DFT results

formula  symmetry  system  theory  remark  result
monoclinic Be₂ZnTe₃  Cc, No. 9  -  HSE06 with spin-orbit coupling where it matters, over all directions  -  electron effective mass 0.41 mₑ
CaTaN2  R-3m  -  DFT (r2SCAN)  -  minimum ħω_p over polarizations 3.94 eV; middle principal plasma frequency normalised by the highest 1; solar absorptance of a flat surface 50 %; daylight transmittance at a film thickness of 200 nm 1 %; plasmonic quality factor −ε_1/ε_2 at 555 nm 0.00; reflectance R at λ = 555 nm 26 %
rhombohedral YBO₃  R32, No. 155  -  r2SCAN+rVV10  -  E_form -3.36 eV per atom
tetragonal OsW₂N  P4/nmm, No. 129  (001) facet  DFT (r2SCAN)  -  electron work function 3.60 eV
orthorhombic In₃AgPd₂Ti₃Li₂  Imm2, No. 44  (011) facet  DFT (r2SCAN)  may be polar  γ_surf 1.21 J/m²
AgCuZnAlSe4  I-4  -  DFT (r2SCAN)  -  total magnetic moment per atom 0.00 μB per atom
orthorhombic InZnKAs₂  Pnma, No. 62  (011) facet  r2SCAN+rVV10  -  γ_surf 0.62 J/m²
trigonal HfLi₂P₂  P3̄m1, No. 164  -  r2SCAN+rVV10  -  ρ_calc 5.08 g/cm^3; signed distance to the hull of all other phases (positive above) -33 meV atom⁻¹; atomisation energy per atom 4.46 eV per atom
Cu2SeS  P-4m2  spin-orbit: if heavy  phonons alone in r2SCAN, at 300 K  -  phonon contribution to the electrical resistivity at room temperature at the r2SCAN level, with any spin-orbit coupling (SOC) correction included 22.26 μΩ cm; r2SCAN electron mean free path at room temperature, including any spin-orbit correction 5.1 nm
WBO3  C2/c  -  r2SCAN+U  -  calculated E_gap 3.34 eV
KSrBiTeO6  P-1  -  hybrid DFT (HSE06)  -  calculated E_gap 2.39 eV
tetragonal ZnNb₂Zr₂  I4/mmm, No. 139  -  phonons alone in r2SCAN, at 300 K  -  r2SCAN electron mean free path at room temperature 2.2 nm
cubic Ag₃Ac₃As₄  I4̄3d, No. 220  -  DFT (r2SCAN)  -  shear modulus G 28.5 GPa; Young's modulus (Y) 75.1 GPa
tetragonal GaCaBaNaS₄  I4̄, No. 82  -  DFT (r2SCAN)  -  V/N 25.6 Å³/atom
antiperovskite InTi₃N  -  -  r2SCAN+rVV10  -  calculated E_gap 0.00 eV
cubic CuCo₇Fe₈  Pm3̄m, No. 221  -  DFT (r2SCAN)  -  E_form -0.16 eV per atom
AlSbO4  I41md  temperature: 300, mass of: Sb, mass: 180.9  Boltzmann equation in PET-MAD, on a structure that the potential relaxed and DFT didn't, with Sb's mass set to 180.9  -  average lattice thermal conductivity at room temperature from the Boltzmann transport equation (machine-learned potential, mass of one element changed) 25.85 W/(m·K); largest principal value of the MLIP-BTE lattice thermal conductivity tensor at room temperature after mass substitution on one element 30.98 W/(m·K); smallest eigenvalue of κ_lat (MLIP, phonon BTE, T = 300 K, one element's mass altered) 23.29 W/(m·K); ratio of maximum to minimum directional lattice thermal conductivity at room temperature from the Boltzmann transport equation with a machine learning potential and a modified atomic mass for one element 1.33; MLIP-BTE mean phonon thermal conductivity κ_ph at room temperature with no isotopic disorder and the atomic mass of one element replaced 26.11 W/(m·K); phonon ⟨Γ/ω⟩ at room temperature (MLIP, BTE, modified mass for one element) 0.80 %
trigonal Al₂Ni₂Ge₂O₉  P3̄c1, No. 165  -  r2SCAN+U  -  total magnetic moment per atom 0.00 μB per atom
GaSiPN4  R-3  -  hybrid DFT (HSE06)  -  calculated E_gap 5.65 eV
monoclinic Zn₃Hg₃Cs₄Si₂Se₁₂  C2/c, No. 15  -  hybrid DFT (HSE06)  -  calculated E_gap 2.24 eV
tetragonal PdLi₂H₄  I4/mmm, No. 139  -  DFT-PBEsol  -  ρ_calc 3.64 g/cm^3; signed distance to the hull of all other phases (positive above) 30 meV atom⁻¹; DOS at the Fermi level 0.09 per eV per atom
orthorhombic AlLa₃Te₆  Cmc2₁, No. 36  -  DFT (r2SCAN)  -  E_form -1.54 eV per atom
orthorhombic Ba₂GeTe  Cmcm, No. 63  -  r2SCAN+rVV10  -  middle principal plasma frequency normalised by the highest 0.72; solar absorptance of a flat surface 71 %; daylight transmittance at a film thickness of 200 nm 1 %; plasmonic quality factor −ε_1/ε_2 at 555 nm 0.00; reflectance R at λ = 555 nm 30 %; difference in reflectivity between polarization directions at a wavelength of 555 nm 11 points
tetragonal Ti₃Te₂  I4/mmm, No. 139  -  DFT-PBEsol  -  bulk elastic modulus 52 GPa